Simulation summary

Compound  Symmetry  System  Method  Computed bandgap [eV]  measured
ReO3-type WO3  -  ε_biax = +2.4% in the (111) plane  GGA-PBEsol  0.49  unstrained WO3 (monoclinic): band gap 2.6 eV (approximate value)
Sn3VS7Te  #156  same cell size and shape as Sn3ZrS7Te  DFT-LDA  0.00  -
WPt2Cu  P4/mmm  +0.75% biaxial strain in the (100) plane  HISS+SOC  0.00  -
CsRbAlGaS4  #5  -  rev-vdW-DF2  2.96  -
ZnAlAsSe  #160  ε_biax = -1% in the (0001) plane  HSE  2.47  -
AgAu2Cu9  #164  -  HSE  0.00  -
ThCdNAs  #166  +1.5% uniaxial deformation along [11-20]  TASK  1.34  -
Sc5AuS8  F-43m  on the lattice of Sc5AgS8  HSE  1.84  -
Nb4B2SnGe  #187  -  r²SCAN  0.00  -
BeCdSeTe  #25  -  optPBE-vdW  0.93  -
Ga2Sc2AlN5  R3m  -  DFT-LDA  0.63  -
Nb4ZnSnC2  #187  -  HSEsol  0.00  -